{"formula": "IrInSn2", "sg": "Cmcm", "xc": "r²SCAN", "remark": "metallic, and in good metals electrons carry most of the heat", "Pugh's ratio B/G": 2.49, "speed of sound (longitudinal) [km s⁻¹]": 3.92, "sound velocity vT (shear mode) [km s⁻¹]": 2.00, "mean sound speed [km s⁻¹]": 2.25, "TD [K]": 240, "lower limit of lattice thermal conductivity [W m⁻¹ K⁻¹]": 0.57}